First-principles data

GGA-PBEsol predicts that MgSc2SeS2Te (P1) has a computed Eg^dir of 1.881 eV.
In the lab, MgTe (phase not stated) shows a band gap of 3.5 eV (approximate). QSGW predicts that NiAs-type MgTe (P6₃/mmc, #194) has a computed energy band gap of 1.95 eV.
Measurements on unstrained ZnO (adamantine, P63mc) find a band gap of 3.3 eV (300 K). TASK predicts that ZnO (-0.75% equibiaxial strain in (101̄0)) has a computed Eg^dir of 2.124 eV.
r²SCAN predicts that PtAu2Cu4 (I4/mmm) has a volume per atom of 15.2 Å³/atom.
GGA-PBEsol predicts that tetragonal Mg₂Y₃Li (P4/mmm, #123) (remark: without LO-TO splitting) has a highest optical phonon frequency at Γ of 310 cm^-1.
OFR2 gives Mg2Zr2Hg (I4/mmm) a volume per atom of 21.3 Å³/atom.
r²SCAN predicts that ScAlN2 (I41/amd) (-1.5% biaxial strain in the (110) plane) (remark: without LO-TO splitting) has a highest optical phonon frequency at Γ of 696 cm^-1.
DD-r2SCANH gives tetragonal AgTlI₂ (I4/mcm, #140) (pressurized to 1 GPa) a computed Eg^dir of 2.575 eV.
TASK predicts that orthorhombic Cd₃ZnTe₂S₂ (Pmm2, #25) has an average electron effective mass of 0.17 m_e.
GGA-PBEsol gives triclinic Pb₂HfZrO₆ (P1, #1) (pressurized to 3 GPa) a lowest optical phonon frequency at Γ (imaginary shown as negative) of 19.30 cm^-1.
PET-OMat-S (machine-learned potential) gives tetragonal La₂PTe (P4/mmm, #123) a volume per atom of 30.9 Å³/atom.
HSE gives trigonal AlPbO₃ (P3̄1m, #162) (+1% [112̄0] uniaxial strain, lateral dimensions fixed) a computed energy band gap of 1.35 eV.